[r²SCAN] NpCsF₆ (space group R-3, no. 148): E_form = -3.56 eV per atom
[r²SCAN] AgSH (space group Fdd2, no. 43): E_form = -0.15 eV per atom